DFT results

- platinum copper boride (Pt9Cu3B5) in P-62m, #189, r2SCAN structure: PBEsol + Boltzmann transport with a constant mean free path (remark: the same calculation in r2SCAN missed its lab check; the mean Hall coefficient's sign depends on the scattering that is assumed; so anisotropic that a polycrystal's value can lie far from the mean) weak-field ordinary Hall coefficient at 295 K with the magnetic field along the a axis -7.12 ×10⁻¹⁰ m³/C, ordinary weak-field Hall coefficient at 295 K with the field along the c axis (negative for electron-like carriers) 5.09 ×10⁻¹⁰ m³/C, directionally averaged low-field Hall coefficient R_0 at T = 295 K -3.05 ×10⁻¹⁰ m³/C
- IGZO in P2/m, #10, Zn-on-Ga antisite defect, Ga and Zn ordered in rows, charge +1, spin 1, about Cs symmetry, nucleus: O with 1 Ga at 1.93 Å and 2 Zn at 2.05 to 2.08 Å, with the most spin, mean of 2 alike: HSE06 site-projected net spin of p character (PAW sphere) 0.611 electrons
- flake-C10 adsorbed on Rh(211), flake-C10: two fused rings of six bare carbon atoms: optB88-vdW//rev-vdW-DF2 (remark: the same calculation in rev-vdW-DF2 missed its lab check) formation energy (reference species: CH4(g), H2(g)) 16.33 eV
- the reaction Al(Me-amd)(CH3)* → Al(CH3)* + Me-amd* on Ru(0001), Me-amd: N,N'-dimethylacetamidinate: rev-vdW-DF2 (remark: this method missed its lab check) activation barrier relative to the adsorbed reactant 0.38 eV
- an isolated pair of neutral Rb and La atoms, lowest electronic state found, classical scattering by the repulsive part of the potential, by centre-of-mass energy: scalar-relativistic PBE0 (remark: not checked against measurements) σ_m at 100 eV 5.90 Å², σ_m at 300 eV 3.56 Å², σ_m at 1000 eV 1.88 Å², σ_m at 3000 eV 0.997 Å²
- adsorbed Al(CH2CHCH2)(CH3) on Al/Ir-terminated IrAl(110): rev-vdW-DF2 (remark: this method missed its lab check) formation energy w.r.t. Al(s) + CH4(g) + H2(g) 1.20 eV
- low quartz (silicon dioxide), P incorporated on the Si sublattice, charge 0, spin 1/2, about C2 symmetry, nucleus: Si with 4 O at 1.60 to 1.63 Å, 3.06 Å from the atom with the most spin, mean of 2 alike: PBEsol on HSE06 geometries (remark: this charge is never the stable one; the isotropic part lacks core polarization) ²⁹Si Fermi contact term -0.34 MHz, anisotropic part b of the silicon-29 hyperfine interaction (where A∥ = a + 2b) 0.29 MHz
- aqueous half-reaction [Cu(NO3)(H2O)5]⁺ + e⁻ ⇌ [Cu(NO3)(H2O)3] + 2 H2O, ligand, in any protonation state: nitrate: r2SCAN-D4/SMD//B3LYP-D4 with 12 explicit outer waters (remark: the method's mean absolute error on like measurements is 0.30 V) standard electrode potential vs SHE 0.07 V
- the fourth transition state in the aqueous cleavage of the Si-N bond of Si(NH2)3-N(SiH3)2 (a cluster model of silicon nitride) by HF with H3PO4, 3 further explicit waters, etchant at 1 mol/L, its parts already together, associative path; at this point: H transfer: B3LYP-D4/C-PCM Si–N_LG distance (LG: leaving group) 1.914 Å, magnitude of the imaginary frequency ν‡ 1035 cm⁻¹
- abstraction reaction MoCl5 + H → MoCl4 + HCl in the gas phase: transition-state theory with Eckart tunneling on PW6B95-D3(BJ)//ωB97X-D3(BJ) (remark: not checked against measurements) log10 of the high-pressure-limit rate constant (cm³ molecule⁻¹ s⁻¹) at 100 °C -10.1, log10 of the high-pressure-limit rate constant (cm³ molecule⁻¹ s⁻¹) at 200 °C -10.1, log10 of the high-pressure-limit rate constant (cm³ molecule⁻¹ s⁻¹) at 300 °C -10.1, log10 of the high-pressure-limit rate constant (cm³ molecule⁻¹ s⁻¹) at 400 °C -10.1
- reaction NbI5(g) + SiH3N(CH3)2(g) → Nb(N(CH3)2)I4(g) + SiH3I(g) (ligand exchange): r2SCAN-D4//ωB97X-D3(BJ) (remark: not checked against measurements) enthalpy of the singlet transition state relative to the separated reactants at 298 K 58.2 kJ/mol
- intermetallic MoPt in Pmma, #51: GGA-PBEsol (remark: not checked against measurements) ρ₀λ product along a (constant mean free path approximation) 7.90 ×10⁻¹⁶ Ω m², resistivity–mean free path product for transport along b, constant-λ approximation 7.39 ×10⁻¹⁶ Ω m², ρ₀λ product along c (constant mean free path approximation) 15.7 ×10⁻¹⁶ Ω m², ρλ averaged over directions at constant λ 9.21 ×10⁻¹⁶ Ω m²
- excess K atom dissolved in OSG (SiCOH) with 1 methyl : 3 Si, Fermi level at mid-gap: PBEsol on r2SCAN geometries (remark: not checked against measurements; the glass is a bond-switching model) charge state with the lowest formation energy 1 e
- silicon carbide in P63mc, #186, V_Si at the Si core of the basal-plane 90° Shockley partial, 4H polytype, Burgers vector 1/3⟨1-100⟩, line along ⟨11-20⟩, glide plane (0001), core structure: glide set, with the single-period reconstruction, one defect per 12.3 Å of line: r²SCAN (remark: this method missed its lab check in Si; may include the metastable core's own relaxation; a neighbour fills the vacancy at the core or in the bulk) binding energy to the dislocation (positive = attractive) at a Fermi level 0.51 eV above the VBM 3.73 eV, binding energy to the dislocation (positive = attractive) at a Fermi level 2.07 eV above the VBM 3.59 eV
- C54 titanium disilicide in Fddd, #70, Ti vacancy defect adjacent to Ga incorporated on the Ti sublattice, in the lowest form on its migration path: r²SCAN (remark: not checked against measurements) Ω_rel -0.2 Å^3
- gaseous Cr(PF3), name: (trifluorophosphine)chromium: ωB97M-V without VV10//ωB97X-D3(BJ) molecular dipole moment 1.17 D